Relaxed structures from a DFT study of these cases:
- a 2-atom Sn cluster on Rh(111)
- a single Sn adatom on Rh(111)
- a 3-atom Sn cluster on Rh(111)
- a 4-atom Sn cluster on Rh(111)
- a 5-atom Sn cluster on Rh(111)
- a 6-atom Sn cluster on Rh(111)

They can include metastable forms and reference structures, such as a clean host or a free molecule. Learned potentials proposed many of the starting structures, and made any amorphous part.

A slab (Rh64Sn), relaxed in PBEsol with the first 32 atoms held:
65
Lattice="10.692 0 0 5.346 9.2596 0 0 0 25.047" pbc="T T F"
Rh 1.336 0.772 1.996
Rh 4.01 0.772 1.996
Rh 6.682 0.772 1.996
Rh 9.356 0.772 1.996
Rh 2.673 3.087 1.996
Rh 5.346 3.087 1.996
Rh 8.019 3.087 1.996
Rh 10.692 3.087 1.996
Rh 4.01 5.401 1.996
Rh 6.682 5.401 1.996
Rh 9.356 5.401 1.996
Rh 12.028 5.401 1.996
Rh 5.346 7.716 1.996
Rh 8.019 7.716 1.996
Rh 10.692 7.716 1.996
Rh 13.365 7.716 1.996
Rh 2.673 1.543 4.178
Rh 5.346 1.543 4.178
Rh 8.019 1.543 4.178
Rh 10.692 1.543 4.178
Rh 4.01 3.858 4.178
Rh 6.682 3.858 4.178
Rh 9.356 3.858 4.178
Rh 12.028 3.858 4.178
Rh 5.346 6.173 4.178
Rh 8.019 6.173 4.178
Rh 10.692 6.173 4.178
Rh 13.365 6.173 4.178
Rh 6.682 8.488 4.178
Rh 9.356 8.488 4.178
Rh 12.028 8.488 4.178
Rh 14.702 8.488 4.178
Rh 2.673 0 6.322
Rh 5.35 0 6.322
Rh 1.338 2.316 6.324
Rh 4.011 2.318 6.322
Rh 6.684 2.316 6.324
Rh 9.357 2.312 6.326
Rh 5.348 4.639 6.325
Rh 8.017 4.632 6.325
Rh 10.697 4.633 6.326
Rh 13.365 4.639 6.324
Rh 4.011 6.945 6.336
Rh 6.677 6.941 6.324
Rh 9.357 6.946 6.324
Rh 12.037 6.94 6.324
Rh 13.374 9.257 6.325
Rh 16.032 9.257 6.325
Rh 1.342 0.778 8.472
Rh 4.011 0.773 8.468
Rh 6.68 0.777 8.472
Rh 9.357 0.784 8.478
Rh 2.673 3.081 8.472
Rh 5.35 3.081 8.472
Rh 8.021 3.087 8.471
Rh 10.694 3.087 8.471
Rh 4.011 5.345 8.507
Rh 6.694 5.397 8.478
Rh 9.357 5.402 8.471
Rh 12.021 5.397 8.479
Rh 5.398 7.746 8.507
Rh 8.028 7.718 8.472
Rh 10.688 7.718 8.472
Rh 13.317 7.746 8.507
Sn 4.013 6.947 10.588

A slab (Rh64Sn), relaxed in PBEsol with the first 32 atoms held:
65
Lattice="10.692 0 0 5.346 9.2596 0 0 0 25.047" pbc="T T F"
Rh 1.336 0.772 1.996
Rh 4.01 0.772 1.996
Rh 6.682 0.772 1.996
Rh 9.356 0.772 1.996
Rh 2.673 3.087 1.996
Rh 5.346 3.087 1.996
Rh 8.019 3.087 1.996
Rh 10.692 3.087 1.996
Rh 4.01 5.401 1.996
Rh 6.682 5.401 1.996
Rh 9.356 5.401 1.996
Rh 12.028 5.401 1.996
Rh 5.346 7.716 1.996
Rh 8.019 7.716 1.996
Rh 10.692 7.716 1.996
Rh 13.365 7.716 1.996
Rh 2.673 1.543 4.178
Rh 5.346 1.543 4.178
Rh 8.019 1.543 4.178
Rh 10.692 1.543 4.178
Rh 4.01 3.858 4.178
Rh 6.682 3.858 4.178
Rh 9.356 3.858 4.178
Rh 12.028 3.858 4.178
Rh 5.346 6.173 4.178
Rh 8.019 6.173 4.178
Rh 10.692 6.173 4.178
Rh 13.365 6.173 4.178
Rh 6.682 8.488 4.178
Rh 9.356 8.488 4.178
Rh 12.028 8.488 4.178
Rh 14.702 8.488 4.178
Rh 2.674 0.001 6.326
Rh 5.346 0.001 6.326
Rh 8.023 0.005 6.326
Rh 10.69 0.005 6.326
Rh 1.342 2.312 6.308
Rh 4.01 2.315 6.326
Rh 6.678 2.312 6.308
Rh 9.356 2.324 6.338
Rh 5.352 4.63 6.326
Rh 8.028 4.626 6.338
Rh 10.685 4.626 6.338
Rh 13.36 4.63 6.326
Rh 4.01 6.945 6.322
Rh 6.686 6.94 6.326
Rh 12.027 6.94 6.326
Rh 9.356 6.951 6.308
Rh 1.338 0.771 8.469
Rh 4.01 0.772 8.473
Rh 6.683 0.771 8.468
Rh 9.356 0.756 8.487
Rh 2.675 3.086 8.468
Rh 5.346 3.087 8.468
Rh 7.995 3.073 8.51
Rh 10.718 3.074 8.51
Rh 4.011 5.402 8.469
Rh 6.67 5.41 8.487
Rh 9.357 5.43 8.51
Rh 12.043 5.41 8.487
Rh 5.347 7.717 8.469
Rh 8.02 7.718 8.469
Rh 10.693 7.718 8.468
Rh 13.366 7.717 8.469
Sn 9.353 3.856 10.621

A slab (Rh64Sn, net moment 1.2 μB), relaxed in r2SCAN+rVV10 with the first 32 atoms held:
65
Lattice="10.7147 0 0 5.3573 9.2792 0 0 0 25.1" pbc="T T F"
Rh 1.339 0.774 2
Rh 4.019 0.774 2
Rh 6.696 0.774 2
Rh 9.376 0.774 2
Rh 2.679 3.093 2
Rh 5.357 3.093 2
Rh 8.036 3.093 2
Rh 10.715 3.093 2
Rh 4.019 5.412 2
Rh 6.696 5.412 2
Rh 9.376 5.412 2
Rh 12.054 5.412 2
Rh 5.357 7.732 2
Rh 8.036 7.732 2
Rh 10.715 7.732 2
Rh 13.393 7.732 2
Rh 2.679 1.546 4.187
Rh 5.357 1.546 4.187
Rh 8.036 1.546 4.187
Rh 10.715 1.546 4.187
Rh 4.019 3.866 4.187
Rh 6.696 3.866 4.187
Rh 9.376 3.866 4.187
Rh 12.054 3.866 4.187
Rh 5.357 6.186 4.187
Rh 8.036 6.186 4.187
Rh 10.715 6.186 4.187
Rh 13.393 6.186 4.187
Rh 6.696 8.506 4.187
Rh 9.376 8.506 4.187
Rh 12.054 8.506 4.187
Rh 14.733 8.506 4.187
Rh 1.34 2.319 6.344
Rh 4.018 2.322 6.339
Rh 6.696 2.319 6.344
Rh 9.375 2.316 6.344
Rh 5.359 4.648 6.34
Rh 8.033 4.641 6.344
Rh 10.717 4.641 6.344
Rh 13.391 4.648 6.34
Rh 4.018 6.959 6.35
Rh 6.69 6.953 6.34
Rh 9.375 6.96 6.344
Rh 12.06 6.953 6.34
Rh 8.034 9.278 6.339
Rh 10.716 9.278 6.339
Rh 13.401 9.276 6.34
Rh 16.063 9.276 6.34
Rh 1.342 0.776 8.5
Rh 4.018 0.773 8.497
Rh 6.693 0.776 8.5
Rh 9.375 0.783 8.505
Rh 2.678 3.088 8.5
Rh 5.358 3.088 8.5
Rh 8.035 3.092 8.501
Rh 10.715 3.092 8.501
Rh 4.018 5.356 8.532
Rh 6.705 5.408 8.505
Rh 9.375 5.413 8.501
Rh 12.045 5.408 8.504
Rh 8.04 7.734 8.5
Rh 10.71 7.734 8.5
Rh 5.406 7.76 8.532
Rh 13.344 7.76 8.532
Sn 4.018 6.959 10.606

A slab (Rh64Sn), relaxed in RPBE with the first 32 atoms held:
65
Lattice="10.9002 0 0 5.4501 9.4399 0 0 0 25.5347" pbc="T T F"
Rh 1.362 0.787 2.035
Rh 4.088 0.787 2.035
Rh 6.812 0.787 2.035
Rh 9.538 0.787 2.035
Rh 2.725 3.147 2.035
Rh 5.45 3.147 2.035
Rh 8.175 3.147 2.035
Rh 10.9 3.147 2.035
Rh 4.088 5.506 2.035
Rh 6.812 5.506 2.035
Rh 9.538 5.506 2.035
Rh 12.262 5.506 2.035
Rh 5.45 7.866 2.035
Rh 8.175 7.866 2.035
Rh 10.9 7.866 2.035
Rh 13.625 7.866 2.035
Rh 2.725 1.573 4.259
Rh 5.45 1.573 4.259
Rh 8.175 1.573 4.259
Rh 10.9 1.573 4.259
Rh 4.088 3.933 4.259
Rh 6.812 3.933 4.259
Rh 9.538 3.933 4.259
Rh 12.262 3.933 4.259
Rh 5.45 6.293 4.259
Rh 8.175 6.293 4.259
Rh 10.9 6.293 4.259
Rh 13.625 6.293 4.259
Rh 6.812 8.653 4.259
Rh 9.538 8.653 4.259
Rh 12.262 8.653 4.259
Rh 14.988 8.653 4.259
Rh 1.362 2.359 6.442
Rh 4.087 2.362 6.439
Rh 6.812 2.359 6.442
Rh 9.537 2.355 6.443
Rh 5.45 4.729 6.442
Rh 8.171 4.722 6.443
Rh 10.903 4.722 6.443
Rh 13.624 4.729 6.442
Rh 6.804 7.074 6.442
Rh 9.537 7.08 6.442
Rh 12.27 7.074 6.442
Rh 8.172 9.438 6.439
Rh 10.902 9.438 6.439
Rh 13.633 9.435 6.442
Rh 16.341 9.435 6.442
Rh 4.087 7.08 6.457
Rh 1.366 0.79 8.633
Rh 4.087 0.786 8.628
Rh 6.808 0.79 8.633
Rh 9.537 0.798 8.638
Rh 2.723 3.141 8.633
Rh 5.451 3.141 8.633
Rh 8.175 3.146 8.632
Rh 10.9 3.146 8.632
Rh 6.822 5.5 8.638
Rh 9.537 5.506 8.632
Rh 12.252 5.5 8.638
Rh 8.18 7.868 8.633
Rh 10.895 7.868 8.633
Rh 4.087 5.45 8.679
Rh 5.498 7.894 8.679
Rh 13.576 7.894 8.679
Sn 4.088 7.08 10.799

A slab (Rh64Sn2), relaxed in PBEsol with the first 32 atoms held:
66
Lattice="10.692 0 0 5.346 9.2596 0 0 0 25.047" pbc="T T F"
Rh 1.336 0.772 1.996
Rh 4.01 0.772 1.996
Rh 6.682 0.772 1.996
Rh 9.356 0.772 1.996
Rh 2.673 3.087 1.996
Rh 5.346 3.087 1.996
Rh 8.019 3.087 1.996
Rh 10.692 3.087 1.996
Rh 4.01 5.401 1.996
Rh 6.682 5.401 1.996
Rh 9.356 5.401 1.996
Rh 12.028 5.401 1.996
Rh 5.346 7.716 1.996
Rh 8.019 7.716 1.996
Rh 10.692 7.716 1.996
Rh 13.365 7.716 1.996
Rh 2.673 1.543 4.178
Rh 5.346 1.543 4.178
Rh 8.019 1.543 4.178
Rh 10.692 1.543 4.178
Rh 4.01 3.858 4.178
Rh 6.682 3.858 4.178
Rh 9.356 3.858 4.178
Rh 12.028 3.858 4.178
Rh 5.346 6.173 4.178
Rh 8.019 6.173 4.178
Rh 10.692 6.173 4.178
Rh 13.365 6.173 4.178
Rh 6.682 8.488 4.178
Rh 9.356 8.488 4.178
Rh 12.028 8.488 4.178
Rh 14.702 8.488 4.178
Rh 2.675 0.005 6.325
Rh 5.347 0.005 6.326
Rh 4.011 2.324 6.336
Rh 6.69 2.31 6.311
Rh 9.357 2.311 6.33
Rh 12.024 2.31 6.311
Rh 2.681 4.63 6.34
Rh 5.34 4.63 6.341
Rh 8.013 4.633 6.326
Rh 10.701 4.633 6.326
Rh 6.676 6.938 6.325
Rh 9.357 6.946 6.324
Rh 12.037 6.938 6.324
Rh 14.703 6.952 6.326
Rh 13.372 9.257 6.327
Rh 16.033 9.258 6.327
Rh 1.342 0.776 8.47
Rh 4.011 0.758 8.482
Rh 6.68 0.776 8.47
Rh 9.357 0.784 8.48
Rh 2.646 3.076 8.512
Rh 5.377 3.076 8.512
Rh 8.022 3.087 8.469
Rh 10.693 3.087 8.469
Rh 4.011 5.39 8.521
Rh 6.711 5.404 8.488
Rh 9.357 5.402 8.468
Rh 12.004 5.404 8.489
Rh 5.391 7.741 8.509
Rh 8.026 7.719 8.471
Rh 10.689 7.719 8.471
Rh 13.324 7.741 8.508
Sn 14.703 7.051 10.636
Sn 4.01 3.767 10.655

A slab (Rh64Sn2), relaxed in PBEsol with the first 32 atoms held:
66
Lattice="10.692 0 0 5.346 9.2596 0 0 0 25.047" pbc="T T F"
Rh 1.336 0.772 1.996
Rh 4.01 0.772 1.996
Rh 6.682 0.772 1.996
Rh 9.356 0.772 1.996
Rh 2.673 3.087 1.996
Rh 5.346 3.087 1.996
Rh 8.019 3.087 1.996
Rh 10.692 3.087 1.996
Rh 4.01 5.401 1.996
Rh 6.682 5.401 1.996
Rh 9.356 5.401 1.996
Rh 12.028 5.401 1.996
Rh 5.346 7.716 1.996
Rh 8.019 7.716 1.996
Rh 10.692 7.716 1.996
Rh 13.365 7.716 1.996
Rh 2.673 1.543 4.178
Rh 5.346 1.543 4.178
Rh 8.019 1.543 4.178
Rh 10.692 1.543 4.178
Rh 4.01 3.858 4.178
Rh 6.682 3.858 4.178
Rh 9.356 3.858 4.178
Rh 12.028 3.858 4.178
Rh 5.346 6.173 4.178
Rh 8.019 6.173 4.178
Rh 10.692 6.173 4.178
Rh 13.365 6.173 4.178
Rh 6.682 8.488 4.178
Rh 9.356 8.488 4.178
Rh 12.028 8.488 4.178
Rh 14.702 8.488 4.178
Rh 2.675 0.006 6.327
Rh 8.023 0.002 6.327
Rh 10.69 0.008 6.318
Rh 4.003 2.313 6.328
Rh 6.686 2.317 6.327
Rh 9.367 2.321 6.334
Rh 12.029 2.324 6.341
Rh 5.345 4.629 6.323
Rh 8.025 4.624 6.318
Rh 10.7 4.626 6.341
Rh 13.357 4.625 6.315
Rh 6.686 6.946 6.32
Rh 9.362 6.943 6.327
Rh 12.024 6.939 6.328
Rh 14.7 6.944 6.323
Rh 10.688 9.257 6.331
Rh 1.331 0.716 8.497
Rh 4.019 0.767 8.483
Rh 6.685 0.773 8.471
Rh 9.346 0.766 8.475
Rh 2.725 3.109 8.508
Rh 5.356 3.087 8.473
Rh 8.01 3.081 8.475
Rh 4.019 5.407 8.47
Rh 6.676 5.402 8.466
Rh 9.305 5.424 8.497
Rh 12.075 5.435 8.508
Rh 5.343 7.71 8.466
Rh 8.016 7.714 8.474
Rh 10.693 7.727 8.483
Rh 13.371 7.724 8.473
Rh 10.672 3.075 8.567
Sn 1.513 2.154 10.647
Sn 10.641 4.865 10.647

A slab (Rh64Sn2, net moment 1.6 μB), relaxed in r2SCAN+rVV10 with the first 32 atoms held:
66
Lattice="10.7147 0 0 5.3573 9.2792 0 0 0 25.1" pbc="T T F"
Rh 1.339 0.774 2
Rh 4.019 0.774 2
Rh 6.696 0.774 2
Rh 9.376 0.774 2
Rh 2.679 3.093 2
Rh 5.357 3.093 2
Rh 8.036 3.093 2
Rh 10.715 3.093 2
Rh 4.019 5.412 2
Rh 6.696 5.412 2
Rh 9.376 5.412 2
Rh 12.054 5.412 2
Rh 5.357 7.732 2
Rh 8.036 7.732 2
Rh 10.715 7.732 2
Rh 13.393 7.732 2
Rh 2.679 1.546 4.187
Rh 5.357 1.546 4.187
Rh 8.036 1.546 4.187
Rh 10.715 1.546 4.187
Rh 4.019 3.866 4.187
Rh 6.696 3.866 4.187
Rh 9.376 3.866 4.187
Rh 12.054 3.866 4.187
Rh 5.357 6.186 4.187
Rh 8.036 6.186 4.187
Rh 10.715 6.186 4.187
Rh 13.393 6.186 4.187
Rh 6.696 8.506 4.187
Rh 9.376 8.506 4.187
Rh 12.054 8.506 4.187
Rh 14.733 8.506 4.187
Rh 2.68 0.004 6.344
Rh 5.356 0.004 6.344
Rh 6.704 2.312 6.325
Rh 12.047 2.312 6.325
Rh 8.029 4.642 6.344
Rh 10.722 4.642 6.345
Rh 6.69 6.95 6.338
Rh 12.06 6.95 6.338
Rh 9.375 6.96 6.343
Rh 14.733 6.966 6.34
Rh 13.4 9.277 6.344
Rh 16.065 9.277 6.344
Rh 4.018 2.329 6.35
Rh 9.375 2.315 6.35
Rh 2.687 4.64 6.357
Rh 5.349 4.64 6.357
Rh 1.343 0.777 8.495
Rh 4.018 0.763 8.511
Rh 6.693 0.777 8.495
Rh 9.375 0.784 8.51
Rh 2.649 3.085 8.537
Rh 5.387 3.085 8.537
Rh 8.035 3.093 8.498
Rh 10.716 3.093 8.498
Rh 6.721 5.416 8.513
Rh 9.375 5.413 8.498
Rh 12.03 5.415 8.513
Rh 8.039 7.736 8.498
Rh 10.711 7.736 8.498
Rh 5.401 7.755 8.531
Rh 13.35 7.755 8.531
Rh 4.018 5.403 8.564
Sn 4.018 3.749 10.673
Sn 14.733 7.099 10.653

A slab (Rh64Sn2), relaxed in RPBE with the first 32 atoms held:
66
Lattice="10.9002 0 0 5.4501 9.4399 0 0 0 25.5347" pbc="T T F"
Rh 1.362 0.787 2.035
Rh 4.088 0.787 2.035
Rh 6.812 0.787 2.035
Rh 9.538 0.787 2.035
Rh 2.725 3.147 2.035
Rh 5.45 3.147 2.035
Rh 8.175 3.147 2.035
Rh 10.9 3.147 2.035
Rh 4.088 5.506 2.035
Rh 6.812 5.506 2.035
Rh 9.538 5.506 2.035
Rh 12.262 5.506 2.035
Rh 5.45 7.866 2.035
Rh 8.175 7.866 2.035
Rh 10.9 7.866 2.035
Rh 13.625 7.866 2.035
Rh 2.725 1.573 4.259
Rh 5.45 1.573 4.259
Rh 8.175 1.573 4.259
Rh 10.9 1.573 4.259
Rh 4.088 3.933 4.259
Rh 6.812 3.933 4.259
Rh 9.538 3.933 4.259
Rh 12.262 3.933 4.259
Rh 5.45 6.293 4.259
Rh 8.175 6.293 4.259
Rh 10.9 6.293 4.259
Rh 13.625 6.293 4.259
Rh 6.812 8.653 4.259
Rh 9.538 8.653 4.259
Rh 12.262 8.653 4.259
Rh 14.988 8.653 4.259
Rh 2.725 0.005 6.442
Rh 5.45 0.005 6.442
Rh 6.818 2.354 6.427
Rh 9.538 2.355 6.448
Rh 12.257 2.354 6.427
Rh 8.167 4.722 6.444
Rh 10.909 4.722 6.444
Rh 6.804 7.071 6.439
Rh 9.538 7.08 6.441
Rh 12.271 7.071 6.439
Rh 14.988 7.086 6.448
Rh 13.632 9.436 6.446
Rh 16.343 9.437 6.446
Rh 4.088 2.37 6.454
Rh 2.736 4.721 6.463
Rh 5.439 4.721 6.464
Rh 1.368 0.791 8.629
Rh 4.087 0.773 8.642
Rh 6.807 0.791 8.629
Rh 9.538 0.799 8.642
Rh 8.175 3.147 8.629
Rh 10.901 3.147 8.629
Rh 6.841 5.511 8.646
Rh 9.538 5.506 8.628
Rh 12.234 5.511 8.646
Rh 8.179 7.87 8.63
Rh 10.896 7.87 8.63
Rh 2.696 3.14 8.68
Rh 5.479 3.14 8.68
Rh 4.087 5.496 8.725
Rh 5.494 7.889 8.674
Rh 13.581 7.889 8.674
Sn 14.988 7.243 10.845
Sn 4.088 3.797 10.866

A slab (Rh64Sn3), relaxed in PBEsol with the first 32 atoms held:
67
Lattice="10.692 0 0 5.346 9.2596 0 0 0 25.047" pbc="T T F"
Rh 1.336 0.772 1.996
Rh 4.01 0.772 1.996
Rh 6.682 0.772 1.996
Rh 9.356 0.772 1.996
Rh 2.673 3.087 1.996
Rh 5.346 3.087 1.996
Rh 8.019 3.087 1.996
Rh 10.692 3.087 1.996
Rh 4.01 5.401 1.996
Rh 6.682 5.401 1.996
Rh 9.356 5.401 1.996
Rh 12.028 5.401 1.996
Rh 5.346 7.716 1.996
Rh 8.019 7.716 1.996
Rh 10.692 7.716 1.996
Rh 13.365 7.716 1.996
Rh 2.673 1.543 4.178
Rh 5.346 1.543 4.178
Rh 8.019 1.543 4.178
Rh 10.692 1.543 4.178
Rh 4.01 3.858 4.178
Rh 6.682 3.858 4.178
Rh 9.356 3.858 4.178
Rh 12.028 3.858 4.178
Rh 5.346 6.173 4.178
Rh 8.019 6.173 4.178
Rh 10.692 6.173 4.178
Rh 13.365 6.173 4.178
Rh 6.682 8.488 4.178
Rh 9.356 8.488 4.178
Rh 12.028 8.488 4.178
Rh 14.702 8.488 4.178
Rh 2.678 0.006 6.325
Rh 5.346 0.01 6.323
Rh 8.025 0.003 6.333
Rh 10.683 0.001 6.33
Rh 4.016 2.322 6.338
Rh 6.691 2.309 6.329
Rh 9.352 2.307 6.33
Rh 12.022 2.311 6.313
Rh 2.682 4.631 6.338
Rh 5.346 4.63 6.343
Rh 8.009 4.63 6.325
Rh 10.7 4.631 6.325
Rh 6.678 6.936 6.325
Rh 9.358 6.946 6.326
Rh 12.037 6.939 6.323
Rh 14.701 6.955 6.329
Rh 6.677 0.732 8.511
Rh 1.343 0.776 8.471
Rh 4.001 0.752 8.483
Rh 9.368 0.778 8.489
Rh 2.647 3.071 8.509
Rh 5.344 3.092 8.53
Rh 8.065 3.117 8.507
Rh 10.699 3.089 8.471
Rh 4.014 5.397 8.53
Rh 6.711 5.418 8.487
Rh 9.363 5.407 8.469
Rh 12.007 5.404 8.483
Rh 5.395 7.741 8.507
Rh 8.028 7.72 8.469
Rh 10.691 7.715 8.471
Rh 13.328 7.731 8.511
Sn 6.812 2.262 10.643
Sn 14.72 7.083 10.643
Sn 3.909 3.8 10.688

A slab (Rh64Sn3), relaxed in PBEsol with the first 32 atoms held:
67
Lattice="10.692 0 0 5.346 9.2596 0 0 0 25.047" pbc="T T F"
Rh 1.336 0.772 1.996
Rh 4.01 0.772 1.996
Rh 6.682 0.772 1.996
Rh 9.356 0.772 1.996
Rh 2.673 3.087 1.996
Rh 5.346 3.087 1.996
Rh 8.019 3.087 1.996
Rh 10.692 3.087 1.996
Rh 4.01 5.401 1.996
Rh 6.682 5.401 1.996
Rh 9.356 5.401 1.996
Rh 12.028 5.401 1.996
Rh 5.346 7.716 1.996
Rh 8.019 7.716 1.996
Rh 10.692 7.716 1.996
Rh 13.365 7.716 1.996
Rh 2.673 1.543 4.178
Rh 5.346 1.543 4.178
Rh 8.019 1.543 4.178
Rh 10.692 1.543 4.178
Rh 4.01 3.858 4.178
Rh 6.682 3.858 4.178
Rh 9.356 3.858 4.178
Rh 12.028 3.858 4.178
Rh 5.346 6.173 4.178
Rh 8.019 6.173 4.178
Rh 10.692 6.173 4.178
Rh 13.365 6.173 4.178
Rh 6.682 8.488 4.178
Rh 9.356 8.488 4.178
Rh 12.028 8.488 4.178
Rh 14.702 8.488 4.178
Rh 0.004 0.003 6.301
Rh 8.024 0.004 6.339
Rh 4.021 2.322 6.326
Rh 6.689 2.317 6.34
Rh 9.349 2.314 6.343
Rh 12.022 2.317 6.329
Rh 5.352 4.634 6.34
Rh 8.028 4.635 6.319
Rh 10.689 4.624 6.327
Rh 13.358 4.628 6.31
Rh 4.015 6.947 6.339
Rh 6.679 6.939 6.343
Rh 9.349 6.944 6.327
Rh 12.037 6.95 6.33
Rh 8.018 9.253 6.329
Rh 10.688 9.254 6.311
Rh 1.341 0.774 8.469
Rh 4.01 0.772 8.466
Rh 6.654 0.762 8.509
Rh 9.387 0.766 8.508
Rh 2.674 3.087 8.466
Rh 5.319 3.071 8.499
Rh 8.02 3.076 8.527
Rh 10.721 3.089 8.49
Rh 3.987 5.381 8.508
Rh 6.674 5.407 8.527
Rh 9.395 5.424 8.506
Rh 12.035 5.405 8.469
Rh 5.357 7.746 8.508
Rh 8.036 7.739 8.49
Rh 10.699 7.72 8.469
Rh 13.355 7.71 8.499
Sn 8.015 1.426 10.656
Sn 8.132 4.695 10.677
Sn 5.243 6.228 10.656

A slab (Rh64Sn3), relaxed in PBEsol with the first 32 atoms held:
67
Lattice="10.692 0 0 5.346 9.2596 0 0 0 25.047" pbc="T T F"
Rh 1.336 0.772 1.996
Rh 4.01 0.772 1.996
Rh 6.682 0.772 1.996
Rh 9.356 0.772 1.996
Rh 2.673 3.087 1.996
Rh 5.346 3.087 1.996
Rh 8.019 3.087 1.996
Rh 10.692 3.087 1.996
Rh 4.01 5.401 1.996
Rh 6.682 5.401 1.996
Rh 9.356 5.401 1.996
Rh 12.028 5.401 1.996
Rh 5.346 7.716 1.996
Rh 8.019 7.716 1.996
Rh 10.692 7.716 1.996
Rh 13.365 7.716 1.996
Rh 2.673 1.543 4.178
Rh 5.346 1.543 4.178
Rh 8.019 1.543 4.178
Rh 10.692 1.543 4.178
Rh 4.01 3.858 4.178
Rh 6.682 3.858 4.178
Rh 9.356 3.858 4.178
Rh 12.028 3.858 4.178
Rh 5.346 6.173 4.178
Rh 8.019 6.173 4.178
Rh 10.692 6.173 4.178
Rh 13.365 6.173 4.178
Rh 6.682 8.488 4.178
Rh 9.356 8.488 4.178
Rh 12.028 8.488 4.178
Rh 14.702 8.488 4.178
Rh 8.025 0 6.325
Rh 4.01 2.307 6.326
Rh 6.684 2.316 6.323
Rh 9.36 2.312 6.325
Rh 12.028 2.317 6.32
Rh 5.355 4.636 6.326
Rh 8.021 4.641 6.332
Rh 10.694 4.633 6.325
Rh 13.36 4.634 6.329
Rh 9.363 6.942 6.328
Rh 12.028 6.944 6.325
Rh 14.7 6.946 6.32
Rh 6.684 6.951 6.334
Rh 5.354 9.256 6.336
Rh 8.015 9.257 6.333
Rh 10.685 9.254 6.332
Rh 1.343 0.818 8.517
Rh 4.025 0.795 8.488
Rh 6.69 0.78 8.47
Rh 9.342 0.781 8.484
Rh 2.678 3.092 8.468
Rh 5.348 3.087 8.468
Rh 8.017 3.079 8.47
Rh 10.694 3.085 8.471
Rh 9.355 5.349 8.518
Rh 4.009 5.396 8.468
Rh 6.673 5.379 8.488
Rh 12.045 5.394 8.478
Rh 5.311 7.691 8.516
Rh 8.018 7.719 8.49
Rh 10.739 7.745 8.518
Rh 13.369 7.718 8.471
Sn 9.454 6.89 10.606
Sn 6.611 8.53 10.611
Sn 8.037 7.715 12.933

A slab (Rh64Sn3), relaxed in PBEsol with the first 32 atoms held:
67
Lattice="10.692 0 0 5.346 9.2596 0 0 0 25.047" pbc="T T F"
Rh 1.336 0.772 1.996
Rh 4.01 0.772 1.996
Rh 6.682 0.772 1.996
Rh 9.356 0.772 1.996
Rh 2.673 3.087 1.996
Rh 5.346 3.087 1.996
Rh 8.019 3.087 1.996
Rh 10.692 3.087 1.996
Rh 4.01 5.401 1.996
Rh 6.682 5.401 1.996
Rh 9.356 5.401 1.996
Rh 12.028 5.401 1.996
Rh 5.346 7.716 1.996
Rh 8.019 7.716 1.996
Rh 10.692 7.716 1.996
Rh 13.365 7.716 1.996
Rh 2.673 1.543 4.178
Rh 5.346 1.543 4.178
Rh 8.019 1.543 4.178
Rh 10.692 1.543 4.178
Rh 4.01 3.858 4.178
Rh 6.682 3.858 4.178
Rh 9.356 3.858 4.178
Rh 12.028 3.858 4.178
Rh 5.346 6.173 4.178
Rh 8.019 6.173 4.178
Rh 10.692 6.173 4.178
Rh 13.365 6.173 4.178
Rh 6.682 8.488 4.178
Rh 9.356 8.488 4.178
Rh 12.028 8.488 4.178
Rh 14.702 8.488 4.178
Rh 2.668 0.004 6.325
Rh 8.021 0.004 6.328
Rh 10.691 0.008 6.326
Rh 4.005 2.319 6.324
Rh 6.692 2.315 6.326
Rh 9.359 2.321 6.342
Rh 12.02 2.321 6.328
Rh 5.349 4.628 6.322
Rh 8.032 4.624 6.322
Rh 10.689 4.626 6.342
Rh 13.359 4.629 6.326
Rh 6.686 6.945 6.322
Rh 9.361 6.939 6.326
Rh 12.028 6.943 6.327
Rh 14.701 6.946 6.32
Rh 10.701 9.256 6.334
Rh 9.364 0.71 8.503
Rh 1.351 0.767 8.474
Rh 4.008 0.774 8.47
Rh 6.668 0.767 8.482
Rh 2.686 3.079 8.473
Rh 5.335 3.088 8.471
Rh 7.966 3.115 8.508
Rh 4.024 5.402 8.466
Rh 6.671 5.409 8.468
Rh 9.306 5.437 8.509
Rh 12.088 5.428 8.502
Rh 5.354 7.706 8.467
Rh 8.012 7.728 8.471
Rh 10.69 7.736 8.482
Rh 13.371 7.715 8.471
Rh 10.712 3.078 8.56
Sn 9.169 2.121 10.614
Sn 10.768 4.898 10.614
Sn 9.719 3.653 12.935
